Q: What does PET-MAD-S 1.6 (machine-learned potential) give for WP (P63mc)?
A: The C44 is 2.20 GPa and the Poisson's ratio (Hill) is 0.437.